{"formula": "orthorhombic ordered Ni₂Sn₀.₅Ge₀.₅", "sg": "Pmn2₁", "case": "slab: large", "xc": "r2SCAN", "r2SCAN-calculated chlorine adsorption energy ΔE_Cl [eV]": -1.12}
{"formula": "monoclinic LaSiC₆", "sg": "P2/m", "xc": "r²SCAN+D4", "bulk modulus [GPa]": 132}
{"formula": "monoclinic InNbMoO₇", "sg": "P2₁/m", "xc": "r²SCAN+rVV10", "average volume per atom [A^3/atom]": 13.0}
{"formula": "tetragonal lithium nickel vanadate", "sg": "P4₁22", "xc": "r²SCAN+rVV10", "ΔEf [eV/atom]": -2.24}
{"formula": "Cu11Au7Si2", "sg": "C2", "case": "(001) surface", "xc": "r2SCAN", "electron work function [eV]": 4.66}
{"formula": "orthorhombic Zr₂Ti₃Si₄", "sg": "Pnma", "xc": "r2SCAN", "average volume per atom [A^3/atom]": 16.2}
{"formula": "AgSbTeO6", "sg": "P312", "xc": "r2SCAN", "ΔEf [eV/atom]": -1.08}
{"formula": "RbAlTiO4", "sg": "I-4", "xc": "r²SCAN+rVV10", "density ρ [g/cc]": 2.93, "cohesive energy (E_coh) [eV/atom]": 6.05}
{"formula": "Pb4ZrTiO12", "sg": "Cmmm", "xc": "r²SCAN+rVV10", "bulk modulus [GPa]": 174}
{"formula": "Li2ScHfN3", "sg": "P2/m", "xc": "HSE06", "calculated E_gap [eV]": 1.96}
{"formula": "TiPd12", "sg": "Im-3", "xc": "r2SCAN", "net magnetization [μB/atom]": 0.00}
{"formula": "rhombohedral ordered Ba₀.₅Ca₀.₅HfO₃", "sg": "R3", "xc": "HSE06", "calculated E_gap [eV]": 5.87}
{"formula": "trigonal BiAl₃Te₆", "sg": "P-31c", "case": "(30-31)-oriented surface", "xc": "r2SCAN", "E_vac − E_VBM [eV]": 5.76}
{"formula": "tetragonal Sr₄As₂Te", "sg": "I-42d", "xc": "r²SCAN+rVV10", "ΔEf [eV/atom]": -1.58}
{"formula": "orthorhombic calcium metatantalate", "sg": "Pbcn", "experimental value": "CaTa2O6 (phase not stated): band gap 4.0 eV", "xc": "HSE06", "calculated E_gap [eV]": 6.03}
{"formula": "cubic Ta₄C₃", "sg": "Pm-3m", "xc": "r2SCAN", "G [GPa]": 148, "Young's modulus E [GPa]": 383}
{"formula": "monoclinic Na₃Pr₂YO₆", "sg": "C2/c", "xc": "r²SCAN+rVV10", "ΔEf [eV/atom]": -2.94}
{"formula": "cubic Hf₂CO", "sg": "Fd-3m", "case": "(111)-oriented surface", "xc": "r2SCAN", "specific surface energy [J/m^2]": 1.91}
{"formula": "cubic ZrRuTe", "sg": "F-43m", "case": "(111)-oriented surface", "xc": "r2SCAN", "remark": "may be polar", "specific surface energy [J/m^2]": 1.59}
{"formula": "trigonal copper aluminium disulphide", "sg": "P3m1", "case": "(01-11)-oriented surface", "xc": "r²SCAN+rVV10", "specific surface energy [J/m^2]": 0.55}
{"formula": "monoclinic Mg₅Ag₉", "sg": "Cm", "xc": "r2SCAN", "average volume per atom [A^3/atom]": 17.7}
{"formula": "tetragonal TiTaBi", "sg": "P4/nmm", "xc": "r2SCAN", "density ρ [g/cc]": 10.75, "formation energy ΔEcp relative to the most competing phases [meV per atom]": 44, "cohesive energy (E_coh) [eV/atom]": 5.09, "density of states at the Fermi level [per eV per atom]": 0.82}
{"formula": "CaMgSe2", "sg": "R-3m", "xc": "r²SCAN+rVV10", "average volume per atom [A^3/atom]": 22.9}
{"formula": "tetragonal Cu₄ScO₅", "sg": "I4/m", "xc": "r²SCAN+rVV10", "G [GPa]": 39, "Young's modulus E [GPa]": 109}